Calculated properties

| formula | space group | case | method | net magnetic moment μ [μB/atom] |
|---|---|---|---|---|
| hexagonal Gd2O3 | P-3m1 | - | DFT (PBEsol) | 2.80 |
| Li₂VSeS | Cmm2, #35 | 2/2 SL | DFT (PBEsol) | 0.49 |